Computed values

According to r2SCAN, Fe$_{10}$AlB$_{3}$ (Fm-3m) has a lattice mismatch strain on MgO(001) (best symmetry-preserving match) of 21 %, a smallest commensurate supercell area on MgO(001) with strain ≤ 2% of 115 Å², a misfit strain for the best simple symmetry-preserving match to MgO(001) of 21 % and a misfit strain for the best simple lattice match to MgO(001) of 21.0 %.